We ran DFT-HSE06 on monoclinic ordered GaAs0.2Sb0.8 (Cm) (on the lattice of In5AsSb4) and found that its calculated electronic band gap is 0.00 eV. As measured, unstrained GaAs0.2Sb0.8 (alloy, F-43m) has a band gap of 0.68 eV (polycrystal, 300 K, optical). We ran DFT-r2SCAN on monoclinic Ag2CdGeTe2Se2 (C2) and found that its calculated electronic band gap is 0.25 eV. We ran B1WC on CsNaTe (P4/nmm) and found that its calculated electronic band gap is 2.87 eV. We ran DFT-r2SCAN on rhombohedral ordered Mg0.6Zn0.4O (R-3m) (-1.6% biaxial strain in the (0001) plane) and found that its calculated electronic band gap is 3.75 eV. We ran DFT-HSE06 on tetragonal MgScZr (P4/nmm) and found that its calculated electronic band gap is 0.00 eV. We ran PBEsol+DMFT on monoclinic CoFe3Cu (P2/m) and found that its calculated electronic band gap is 0.00 eV. We ran PBEsol0 on Sn2SSe3 (C2) and found that its calculated electronic band gap is 2.98 eV. When cubic NbNi5 (F-43m) is calculated with DFT-HSE06, the calculated electronic band gap is 0.00 eV. When hexagonal Zn3S2Te (P63mc) is calculated with DFT (LDA) (remark: doubtful: the gap is so narrow that the bands may be crossed or inverted), the calculated electronic band gap is 0.10 eV. We ran GW (G0W0@r2SCAN) on tetragonal ordered Mg0.5Zn0.5O (P4/mmm) and found that its calculated electronic band gap is 3.90 eV. Experimentally, Mg0.5Zn0.5O (alloy) has a band gap of 4.5 eV (film). When tetragonal AuCuGa2Te4 (I-42m) is calculated with DFT-HSE06, the calculated electronic band gap is 0.35 eV. When rhombohedral Mg2Sc2Ag3 (R-3m) is calculated with HSE12, the calculated electronic band gap is 0.00 eV. We ran DFT-HSE06 on Ba4SSe3 (P4/mmm) (on the lattice of Sr4SSe3) and found that its calculated electronic band gap is 2.43 eV. We ran HSE12 on Ti3C2Ga (P63/mmc) and found that its calculated electronic band gap is 0.00 eV. We ran r2SCAN+rVV10 on trigonal Ge3C (P3m1) (-2.4% biaxial strain in the (10-10) plane, other dimensions held) and found that its calculated electronic band gap is 0.00 eV. When Sc3Al2N5 (R-3m) (+3% biaxial strain in the (0001) plane, other dimensions held) is calculated with DFT-PBEsol, the calculated electronic band gap is 0.44 eV.